Computed values

Compound & Symmetry & Case & Theory & Result \\
\hline
AlIn$_{4}$P$_{3}$Sb$_{2}$ & Imm2 & under an applied pressure of 8 GPa & HSE & lowest optical phonon at the zone centre (negative if imaginary) 19.32 cm⁻¹ \\
L1₂-ordered AgPt$_{3}$ & - & - & PET-OMat-S (machine-learned potential) & lowest optical phonon at the zone centre (negative if imaginary) 109.7 cm⁻¹ \\
Ga7P4As3 & R3m & - & PET-OMAD-S (machine-learned potential) & lowest optical phonon at the zone centre (negative if imaginary) 36.55 cm⁻¹ \\
post-perovskite SnCaO$_{3}$ & - & - & r²SCAN & lowest optical phonon at the zone centre (negative if imaginary) 90.14 cm⁻¹; mean electronic relative permittivity 3.917; long-wavelength refractive index (mean over directions) 1.979 \\
H3SBr & R3m & -1.5% uniaxial strain along [1-100] & PET-OMat-S+D3(BJ) (machine-learned potential) & lowest optical phonon at the zone centre (negative if imaginary) 117.3 cm⁻¹ \\
Ba2HgO2Br2 & C2/m & +2.4% uniaxial strain along [001] & GGA-PBEsol & lowest optical phonon at the zone centre (negative if imaginary) 59.10 cm⁻¹; mean electronic relative permittivity 3.995; long-wavelength refractive index (mean over directions) 1.999 \\
hafnium ruthenium titanium oxide Hf$_{2}$RuTiO$_{8}$ & Cmmm & - & MACE-MPA-0 (machine-learned potential) & lowest optical phonon at the zone centre (negative if imaginary) 60.00 cm⁻¹ \\
Mg3Cd2HgS6 & P3m1 & - & GGA-PBEsol & lowest optical phonon at the zone centre (negative if imaginary) 24.75 cm⁻¹ \\
ordered Cd$_{0.25}$Zn$_{0.75}$Se & R3m & ε$_{biax}$ = +2.4% in the (11-20) plane, all other strains zero & Stillinger-Weber (force field) & lowest optical phonon at the zone centre (negative if imaginary) 51.93 cm⁻¹ \\
silver bismuth gallium sulfide Ag$_{2}$BiGaS$_{4}$ & I-4 & - & HSE & lowest optical phonon at the zone centre (negative if imaginary) 29.17 cm⁻¹ \\
Al3N2P & Imm2 & - & GGA-PBEsol & lowest optical phonon at the zone centre (negative if imaginary) 178.5 cm⁻¹ \\
YPd$_{2}$Al$_{3}$ intermetallic & P6/mmm & biaxially strained by +1.5% in the (10-10) plane & GGA-PBEsol & lowest optical phonon at the zone centre (negative if imaginary) 111.1 cm⁻¹ \\
Al$_{2}$Ga$_{2}$B$_{3}$Sb$_{7}$ & I-4m2 & - & r²SCAN & lowest optical phonon at the zone centre (negative if imaginary) 42.08 cm⁻¹; mean lattice thermal conductivity at 300 K 28.20 W/(m K); lattice thermal conductivity across the c axis at 300 K 33.86 W/(m K); mean lattice thermal conductivity at 300 K with a single isotope of each element 29.60 W/(m K) \\
Ga$_{3}$In$_{2}$As$_{4}$Sb & R3m & biaxially strained by +2% in the (0001) plane & GGA-PBEsol & lowest optical phonon at the zone centre (negative if imaginary) 29.25 cm⁻¹ \\
gadolinium sodium indium sulfide Gd$_{3}$Na$_{2}$InS$_{6}$ & C2/m & - & r²SCAN & lowest optical phonon at the zone centre (negative if imaginary) 65.40 cm⁻¹ \\
CdCu$_{2}$GeSSe$_{3}$ & Cm & under an applied pressure of 2 GPa & GGA-PBEsol & lowest optical phonon at the zone centre (negative if imaginary) 42.41 cm⁻¹ \\